Compound; Space group; Case; Method; Remark; E_vac − E_VBM [eV]
La2TiO5(101) slab; #62; terminated by O over Ti, from the bulk band edges; DFT-HSE06; -; 6.49
half-Heusler DyNiBi(111) slab; -; terminated by Bi over Ni, from the bulk band edges; DFT-r2SCAN; 4f levels left out; 4.73
defect spinel Zn2Ti3O8(210) slab; -; terminated by O over Zn and TiO3, from the bulk band edges; DFT-HSE06; -; 8.43
AgVOF4(100) slab; #14; terminated by F (out of VF) over 2 F, V (out of VF) and AgO, from the bulk band edges; DFT-HSE06; -; 9.22
Rb2SnTe5(110) slab; #140; terminated by a half-occupied layer of Rb over Te, from the bulk band edges; r²SCAN+rVV10; -; 3.28
Bi4Sb2S9; C2/c; (11-2) surface, ending in 3 S over 3 S and Bi4Sb2, from the bulk band edges; DFT-HSE06; -; 5.58
thallium chloroplatinate (Tl2PtCl6); #225; (111) surface plane, terminated by TlCl3 over Pt, from the bulk band edges; DFT-HSE06; -; 7.54
CaCl2·6H2O; P321; (0001) surface, ending in 3 H over 3 O, from the bulk band edges; DFT-HSE06; -; 8.25
HgAs2(0001) slab; #164; terminated by As over As, from the bulk band edges; DFT-HSE06; -; 4.75
Sc7V9O24(010) slab; #1; terminated by O over VO, from the bulk band edges; DFT-HSE06; -; 4.83
ZnBeS2; Pna21; (110) surface, ending in Zn over S, from the bulk band edges; DFT-HSE06; -; 6.85
antimony(III) sulfide (Sb2S3); #12; (001) surface plane, terminated by S over S and Sb, from the bulk band edges; DFT-HSE06; -; 6.38